Computed values

[r2SCAN+rVV10] NaBS2 (#167), (10-11)-oriented surface: ionization potential = 5.81 eV
[r2SCAN+rVV10] ordered AlAs0.5P0.5 (#115), (112)-oriented surface: ionization potential = 5.77 eV
[DFT-r2SCAN] ilmenite-type SnMgO3 (#148), (0001)-oriented surface: ionization potential = 6.22 eV
[DFT-r2SCAN] SnMg2GeN4 (#121), (102)-oriented surface: ionization potential = 5.28 eV